First-principles data

Q: What does r2SCAN + spin-orbit coupling give for Cs2NaTlF6 in Fm-3m?
A: The valence spin splitting is 0.00 meV, the valence spin splitting coefficient α is 0.00 eV Å, the conduction spin splitting is 0.00 meV and the conduction spin splitting coefficient α is 0.00 eV Å.

Q: What does r2SCAN + spin-orbit coupling give for BaPbBr2F2 in P4mm, #99?
A: The valence spin splitting is 130 meV, the conduction spin splitting is 18 meV and the conduction spin splitting coefficient α is 0.31 eV Å.

Q: What does r2SCAN + spin-orbit coupling give for SnGeSe4 in P-42c, #112?
A: The valence spin splitting is 15 meV, the valence spin splitting coefficient α is 0.32 eV Å and the conduction spin splitting is 0.00 meV.

Task: estimate the r2SCAN + spin-orbit coupling result for stibiocolumbite (NbSbO4).
Answer: valence spin splitting 5 meV, conduction spin splitting 39 meV and conduction spin splitting coefficient α 0.09 eV Å

Q: What does r2SCAN + spin-orbit coupling give for Ba5SrTe6 in C2/m?
A: The valence spin splitting is 0.00 meV, the valence spin splitting coefficient α is 0.00 eV Å, the conduction spin splitting is 0.00 meV and the conduction spin splitting coefficient α is 0.00 eV Å.

Task: estimate the r2SCAN + spin-orbit coupling result for Na2Mg(PO4)F in Pbcn, #60.
Answer: valence spin splitting 0.00 meV, valence spin splitting coefficient α 0.00 eV Å, conduction spin splitting 0.00 meV and conduction spin splitting coefficient α 0.00 eV Å

Q: What does r2SCAN + spin-orbit coupling give for CaLa2Se4 in P2/m, #10?
A: The valence spin splitting is 0.00 meV, the valence spin splitting coefficient α is 0.00 eV Å, the conduction spin splitting is 0.00 meV and the conduction spin splitting coefficient α is 0.00 eV Å.

Task: estimate the r2SCAN + spin-orbit coupling result for C30H38N6O2 in P-1.
Answer: valence spin splitting 0.00 meV, valence spin splitting coefficient α 0.00 eV Å, conduction spin splitting 0.00 meV and conduction spin splitting coefficient α 0.00 eV Å